O-site N in amorphous Ga-Zn mixed oxide ([Ga]:[Zn] = 2:1), on a host O site, original nearest neighbours Ga (1.85 Å), Ga (1.92 Å), Zn (2.20 Å) and Zn (2.24 Å) by HISS (remark: a learned potential made the glass; not checked against measurements, and a related check on crystals missed; a single hole may be bound too weakly; one site in one model; may include the glass's own relaxation) -> effective correlation energy U_eff 0.50 eV
interstitial molecular O2 in amorphous InGaZnO4 quenched at 270 K/ps, void-adjacent site where it sits as triplet O2 in charge state 0, one O not bonded to any metal, the other bonded to In at 2.52 Å by HISS (remark: a learned potential made the glass; not checked against measurements, and a related check on crystals missed; one site in one model) -> effective correlation energy U_eff 0.63 eV
interstitial-type O defect near the boundary of a SiO2 layer on Si3N4, distance to interface 1 = 0.5 Å, in a-Si3N4, CN(Si) = 2 at q = +1, CN(Si) = 2 at q = -2 by HISS (remark: one site in one model; the defect moves or rebonds away from this site; its depth differs with its charge; the same calculation in HSE06 missed its lab check) -> effective correlation energy U_eff at charge state 0 1.43 eV, effective correlation energy U_eff at charge state -1 0.36 eV
nitrogen-on-oxygen substitutional defect in amorphous indium-gallium-zinc oxide (In:Ga:Zn molar ratio of 10:1:1), on a fourfold-coordinated O site with In neighbors at 2.15, 2.15, 2.21 and 2.21 Å in the defect-free host by HISS (remark: a learned potential made the glass; not checked against measurements, and a related check on crystals missed; a single hole may be bound too weakly; one site in one model) -> effective correlation energy U_eff 0.05 eV
peroxide O-O bond arising from self-trapping of holes (net charge +2) in amorphous In-Ga-Zn-O with [In]:[Ga]:[Zn] = 3:2:1, within a few Å of an O site at EV, initially d(O–Zn) = 1.89, 1.95 Å and d(O–In) = 2.00 Å by DFT-HSE06 (remark: a learned potential made the glass; not checked against measurements, and a related check on crystals missed; a single hole may be bound too weakly; one site in one model; a lower form of another sort isn't counted) -> effective correlation energy U_eff -0.92 eV
O-site N in amorphous In-Ga mixed oxide ([In]:[Ga] = 2:1), site average by HISS (remark: a learned potential made the glass; not checked against measurements, and a related check on crystals missed; a single hole may be bound too weakly) -> effective correlation energy U_eff 0.22 eV
nitrogen-on-oxygen substitutional defect in amorphous indium-gallium-zinc oxide (In:Ga:Zn molar ratio of 2:1:3), O site, original bond lengths 1.78 Å (Ga), 1.88 Å (Zn), 1.97 Å (Zn) by DFT-HSE06 (remark: a learned potential made the glass; not checked against measurements, and a related check on crystals missed; a single hole may be bound too weakly; one site in one model) -> effective correlation energy U_eff 0.31 eV
oxygen vacancy (V_O) close to the interface between amorphous HfO2 and amorphous In3GaZn2O8, d = 5.5 Å from interface 2 into a-In3GaZn2O8, first shell 1 Ga / 1 In / 1 Zn by HISS (remark: one site in one model; a nearby site is lower; a lower state of another sort isn't counted; not converged with the cell's size; a lower structure may be missing; the same calculation in HSE06 missed its lab check) -> effective correlation energy U_eff at charge state +1 -0.60 eV
C vacancy near the interface of SiO2 on 4H-SiC(11-20), 0.8 Å into the 4H-SiC from interface 2, at a site bonded to 1 O + 3 Si by DFT-r2SCAN (remark: one site in one model; a charge may be bound only by the small cell; an unsure charge correction; the same calculation in HSE06 missed its lab check) -> effective correlation energy U_eff at charge state -2 -3.00 eV
O interstitial in amorphous In-Ga-O (In:Ga = 1:5), where at net charge 0 the defect is a peroxide dumbbell, its two O ends bound to Ga at 1.97/2.01 Å and 1.92/2.02 Å respectively by HSE06 (relaxed in HSE06) (remark: a learned potential made the glass; not checked against measurements, and a related check on crystals missed; one site in one model) -> effective correlation energy U_eff -1.36 eV
interstitial hydrogen close to the interface between Al2O3 and Al0.25Ga0.75N(0001), a-Al2O3 on Ga-face Al0.25Ga0.75N(0001), interface 1, 1.2 Å into the a-Al2O3, 1 O neighbours for q = +1, 1 Al for q = -1 by TASK (remark: one site in one model; the H stays a proton, with its electrons on the stack's own atoms; its depth differs with its charge; the same calculation in HSE06 missed its lab check) -> effective correlation energy U_eff at charge state 0 -1.61 eV
O interstitial defect in amorphous In2O3, site optimized at q = 0 to a peroxide unit, with In neighbors 2.23, 2.31 and 2.49 Å from one O and 2.16 and 2.43 Å from the other by DFT-HSE06 (remark: a learned potential made the glass; not checked against measurements, and a related check on crystals missed; a single hole may be bound too weakly; one site in one model) -> effective correlation energy U_eff -0.65 eV
O interstitial in amorphous In-Ga-O (In:Ga = 1:2), site whose relaxed q = 0 state is a peroxy group, bonds in Å: first O to Ga 1.95 and In 2.20, second O to Ga 2.02 and In 2.17 by DFT-r2SCAN (remark: a learned potential made the glass; not checked against measurements, and a related check on crystals missed; a single hole may be bound too weakly; one site in one model) -> effective correlation energy U_eff -0.13 eV
interstitial H near the interface of pseudomorphic Al0.25Ga0.75N on GaN(0001), 5.0 Å into the Al0.25Ga0.75N from interface 1, the Ga face, (0001), of GaN against Al0.25Ga0.75N, bonded to 1 Ga + 1 N at charge +1, bonded to 1 Al + 2 Ga at charge -1 by DFT-r2SCAN (remark: one site in one model; the same calculation in HSE06 missed its lab check) -> effective correlation energy U_eff at charge state 0 -1.55 eV
Ti on Hf's site near the interface of amorphous HfO2 on amorphous SiO2, 0.4 Å into the amorphous HfO2 from interface 2, at a site bonded to 7 O by DFT-HSE06 (remark: one site in one model; not converged with the cell's size; this method missed its lab check) -> effective correlation energy U_eff at charge state -1 1.48 eV
O-site N in amorphous In-Zn mixed oxide ([In]:[Zn] = 1:2), on a host O site, original nearest neighbours Zn (1.96 Å), Zn (2.03 Å), In (2.06 Å) and In (2.46 Å) by DD-PBE0 (remark: a learned potential made the glass; not checked against measurements, and a related check on crystals missed; a single hole may be bound too weakly; one site in one model) -> effective correlation energy U_eff -0.20 eV
nitrogen-on-oxygen substitutional defect in amorphous indium-gallium-zinc oxide (In:Ga:Zn molar ratio of 3:1:1), O site, original bond lengths 1.83 Å (Ga), 2.07 Å (In), 2.20 Å (In) by DD-PBE0 (remark: a learned potential made the glass; not checked against measurements, and a related check on crystals missed; a single hole may be bound too weakly; one site in one model) -> effective correlation energy U_eff 0.52 eV
N on O's site in amorphous In-Ga-Zn oxide (In:Ga:Zn = 2:1:2), at an O site originally bonded to Ga at 1.80 Å, Zn at 1.96 Å, In at 2.10 Å by DFT-HSE06 (remark: a learned potential made the glass; not checked against measurements, and a related check on crystals missed; a single hole may be bound too weakly; one site in one model) -> effective correlation energy U_eff 0.68 eV
nitrogen-on-oxygen substitutional defect in amorphous indium-gallium-zinc oxide (In:Ga:Zn molar ratio of 1:4:1), on a host O site, original nearest neighbours Ga (1.83 Å), Ga (1.87 Å) and In (2.25 Å) by DFT-r2SCAN (remark: a learned potential made the glass; not checked against measurements, and a related check on crystals missed; a single hole may be bound too weakly; one site in one model) -> effective correlation energy U_eff 1.04 eV
interstitial O in amorphous In-Ga-Zn oxide (In:Ga:Zn = 2:3:1), at a site where it rests at charge 0 as a peroxide ion, with O bonded to Ga at 1.91 Å, In at 2.13 Å, and O bonded to Zn at 2.05 Å, In at 2.25 Å, In at 2.62 Å by HISS (remark: a learned potential made the glass; not checked against measurements, and a related check on crystals missed; a single hole may be bound too weakly; one site in one model) -> effective correlation energy U_eff -0.67 eV
extra O atom at an interstitial site near the amorphous HfO2/amorphous InGaZn4O7 interface, in amorphous HfO2, 4.3 Å away from interface 1, relaxed coordination 2 × Hf + 1 × O in charge state +2 and 3 × Hf in charge state -2 by HISS (remark: one site in one model; not converged with the cell's size; the same calculation in HSE06 missed its lab check) -> effective correlation energy U_eff at charge state +1 0.46 eV, effective correlation energy U_eff at charge state 0 1.42 eV, effective correlation energy U_eff at charge state -1 -1.04 eV
extra F atom at an interstitial site near the amorphous HfO2/amorphous InGa3Zn2O8 interface, amorphous HfO2 side of interface 1, depth 0.1 Å, bound to 1 Hf and 1 Zn in the +1 charge state, 2 Hf and 1 Zn in the -1 state by TASK (remark: one site in one model; the same calculation in HSE06 missed its lab check) -> effective correlation energy U_eff at charge state 0 0.61 eV
interfacial Ge dangling bond (Si₂Ge back-bonds) at SiO2 on unstrained Si0.25Ge0.75(001), at a depth of 0.9 Å in the Si0.25Ge0.75 from interface 1 by TASK (remark: one site in one model; the same calculation in HSE06 failed its lab check on Si and SiC) -> effective correlation energy U_eff at charge state 0 0.74 eV
an O vacancy near the interface of SiO2 on GaN(1-100), 0.7 Å into the amorphous SiO2 from interface 2, at a site bonded to 1 Ga + 1 Si by HISS (remark: one site in one model; not converged with the cell's size; the same calculation in HSE06 missed its lab check) -> effective correlation energy U_eff at charge state +1 -0.81 eV
interstitial O in amorphous In-Ga oxide (In:Ga = 3:1), at a site where it rests at charge 0 as a peroxide ion, with O bonded to In at 2.11 Å, In at 2.13 Å, and O bonded to In at 2.12 Å, Ga at 2.14 Å by DFT-r2SCAN (remark: a learned potential made the glass; not checked against measurements, and a related check on crystals missed; a single hole may be bound too weakly; one site in one model; includes a lasting rearrangement of the glass) -> effective correlation energy U_eff -0.30 eV
O interstitial in amorphous In-Zn-O (In:Zn = 5:1), where at net charge 0 the defect is a peroxide dumbbell, its two O ends bound to In at 2.11/2.17 Å and 2.12/2.16 Å respectively by DFT-r2SCAN (remark: a learned potential made the glass; not checked against measurements, and a related check on crystals missed; a single hole may be bound too weakly; one site in one model; includes a lasting rearrangement of the glass; a lower form of another sort isn't counted) -> effective correlation energy U_eff -1.09 eV
O-site N in amorphous In-Zn mixed oxide ([In]:[Zn] = 1:3), O site, d(O–Zn) = 1.95, 1.99, 2.04 Å and d(O–In) = 2.08 Å in the defect-free cell by HISS (remark: a learned potential made the glass; not checked against measurements, and a related check on crystals missed; a single hole may be bound too weakly; one site in one model; may include the glass's own relaxation) -> effective correlation energy U_eff -0.41 eV
interstitial H near the interface of amorphous ZrO2 on amorphous Al2O3, 2.7 Å into the amorphous Al2O3 from interface 1, bonded to 1 O at charge +1, bonded to 1 Al at charge -1 by DFT-HSE06 (remark: one site in one model; this method missed its lab check) -> effective correlation energy U_eff at charge state 0 -3.51 eV
O-site N in amorphous In-Zn mixed oxide ([In]:[Zn] = 1:5), O site, d(O–Zn) = 2.02, 2.04, 2.05 Å and d(O–In) = 2.30 Å in the defect-free cell by HSE06 (relaxed in HSE06) (remark: a learned potential made the glass; not checked against measurements, and a related check on crystals missed; one site in one model) -> effective correlation energy U_eff -0.51 eV
an interstitial O2 molecule in amorphous Ga-Zn oxide (Ga:Zn = 1:1), at a site beside a void where it rests at charge 0 as a triplet O2 molecule, with O bonded to Zn at 2.46 Å, and O bonded to no metal by DFT-r2SCAN (remark: a learned potential made the glass; not checked against measurements, and a related check on crystals missed; one site in one model) -> effective correlation energy U_eff -0.39 eV
extra H atom at an interstitial site near the amorphous Hf0.5Zr0.5O2/amorphous SiO2 interface, 0.1 Å deep in the amorphous Hf0.5Zr0.5O2 measured from interface #1, number of bonds: 1 to O for charge +1 e, 1 to Hf for charge -1 e by HISS (remark: one site in one model; includes a wider rearrangement of the stack; not converged with the cell's size; its depth differs with its charge; the same calculation in HSE06 missed its lab check) -> effective correlation energy U_eff at charge state 0 -3.70 eV
O-site N in amorphous Ga-Zn mixed oxide ([Ga]:[Zn] = 1:5), on a fourfold-coordinated O site with Zn neighbors at 1.89, 1.94, 1.96 and 2.19 Å in the defect-free host by DFT-r2SCAN (remark: a learned potential made the glass; not checked against measurements, and a related check on crystals missed; a single hole may be bound too weakly; one site in one model) -> effective correlation energy U_eff 0.37 eV